According to hybrid DFT (HSE06), an O vacancy with added 2 H near the interface of amorphous SiO2 on amorphous InGaZnO4 (model 2) (1.2 Å into the amorphous InGaZnO4 from interface 1) (remark: one site in one model; one charge is only metastable; the passivant doesn't stay bonded at the defect; the defect moves or rebonds away from this site; includes a wider rearrangement of the stack; an unsure charge correction; this method missed its lab check) has a transition level above valence band of amorphous InGaZnO4 (+4/+3) of 6.54 eV and a transition level above valence band of amorphous InGaZnO4 (+4/+2) of 3.88 eV.